{"formula": "SSb2SeTe", "sg": "No. 10", "xc": "PBE+D3(BJ)", "volume per atom [Å³/atom]": 27.1}